Task: estimate the r²SCAN result for Ba₃Sr₂CaF₆ in No. 12.
Answer: highest Γ-point phonon frequency of the simulation cell 291.7 cm⁻¹ and formation energy referenced to the R3̄m phases of BaCaF₂ and BaSrF₂ 1.942 meV atom⁻¹

Task: estimate the GGA-PBEsol result for KRbF4 in Cmmm.
Answer: highest Γ-point phonon frequency of the simulation cell 427.6 cm⁻¹

Q: What does r²SCAN give for RbK₂F₃ in No. 71?
A: The highest Γ-point phonon frequency of the simulation cell is 315.7 cm⁻¹.

Q: What does r²SCAN give for In₂Al₂PSb₃ in No. 25?
A: The highest Γ-point phonon frequency of the simulation cell is 383.6 cm⁻¹.

Task: estimate the HSE result for RbNbF₃ in No. 221 (fixed RbVF₃ cell) (remark: doubtful: the cells may be in different spin or electronic states, so their differences needn't come from the stated change).
Answer: highest Γ-point phonon frequency of the simulation cell 563.9 cm⁻¹

Q: What does MACE-MPA-0+D3(BJ) (machine-learned potential) give for ordered Na₁.₂₅Li₀.₇₅S in No. 6?
A: The highest Γ-point phonon frequency of the simulation cell is 451.2 cm⁻¹.

Task: estimate the rVV10 result for TeO₂ in No. 26.
Answer: highest Γ-point phonon frequency of the simulation cell 730.8 cm⁻¹

As measured, MnS (α, Fm-3m) has an ordered moment of 5 μB (for Mn, low temperature, neutron diffraction).
Q: What does r²SCAN give for MnS in No. 119?
A: The highest Γ-point phonon frequency of the simulation cell is 297.1 cm⁻¹ and the maximum atom-resolved spin moment is 4.267 Bohr magnetons.

Q: What does EAM (force field) give for Zr4Ta in P-1?
A: The highest Γ-point phonon frequency of the simulation cell is 206.4 cm⁻¹.

When unstrained MnTe (NiAs type, P63/mmc) is measured, the ordered moment is 5 μB (for Mn).
Task: estimate the r²SCAN result for MnTe in Cmc21 (+2.4% biaxial strain in the (100) plane, other dimensions held).
Answer: highest Γ-point phonon frequency of the simulation cell 178.1 cm⁻¹, maximum atom-resolved spin moment 4.533 Bohr magnetons, ΔE vs. the undeformed cell 9.832 meV atom⁻¹ and average of the two in-plane principal stresses (tension taken as positive) 1.995 GPa

Task: estimate the HSE result for AlInGa₄PAs₅ in No. 25.
Answer: highest Γ-point phonon frequency of the simulation cell 365.4 cm⁻¹ and formation energy referenced to the Pmm2 phases of In₂Ga₄PAs₅ and Al₂Ga₄PAs₅ 5.592 meV atom⁻¹

Q: What does r²SCAN give for AgSc₂BiSe₂ in No. 119?
A: The highest Γ-point phonon frequency of the simulation cell is 273.6 cm⁻¹.

Q: What does r²SCAN give for ordered Sn₀.₄Si₀.₃Ge₀.₃ in No. 8?
A: The highest Γ-point phonon frequency of the simulation cell is 384.0 cm⁻¹ and the formation energy referenced to the C2/m phases of Sn₂Si₃ and Sn₂Ge₃ is 7.016 meV atom⁻¹.

Task: estimate the HISS result for AlSnGe₂C₃N in No. 6.
Answer: highest Γ-point phonon frequency of the simulation cell 845.3 cm⁻¹ and formation energy referenced to the Pm phases of AlSn₃C₃N and AlGe₃C₃N 53.14 meV atom⁻¹

Task: estimate the r²SCAN result for FrRbNa₂OBr₂ in No. 107.
Answer: highest Γ-point phonon frequency of the simulation cell 308.3 cm⁻¹

Q: What does HISS give for Ba2CuO2Cl in R-3m?
A: The highest Γ-point phonon frequency of the simulation cell is 652.8 cm⁻¹.